[r2SCAN meta-GGA] YSi2 (P6/mmm), As substituting for Si, 12.5% As: electronic density of states near the Fermi level (within about 0.4 eV) = 0.459 states/eV per atom
[rMS-RPBEl] PdTeI (P42/mmc, no. 131) (remark: doubtful): electronic density of states near the Fermi level (within about 0.4 eV) = 0.361 states/eV per atom
[LDA+SOC] vanadium diselenide (R3m, no. 160): magnetization M = 0.2 μ_B/atom
[SG4] La2Pt3InGe4 (P-4m2, no. 115), neutral Vac_Ge defect (site 3 of 3), 30-atom cell: electronic density of states near the Fermi level (within about 0.4 eV) = 0.419 states/eV per atom
[r2SCAN+rVV10] Ni3Se4O10Cl2 (C2/m, no. 12), Bi_Se defect, 1 in 8 (remark: not the ground state): computed widest DOS gap near the Fermi level E_F = 1.821 eV, computed energy gap between occupied and unoccupied states = 0.000 eV
[rev-vdW-DF2] wolframite-type MgWO4 (P2/c), Re substituting for W, 1 in 4 (remark: doubtful: differences from other cells or methods may come from unequal k-meshes, smearings or other settings): maximum site-projected spin moment = 0.655 Bohr magnetons
[DFT-LDA] YCuP(110) (I41md, no. 109), 4.1 Å film (remark: doubtful: it includes the strain energy of another functional's geometry): γ_surf = 1.6 J/m2
[HSE06 hybrid DFT] HfZr3Sn2N2 (P3m1), neutral Zr-on-Hf antisite, 32-atom cell (remark: doubtful): electronic density of states near the Fermi level (within about 0.4 eV) = 0.409 states/eV per atom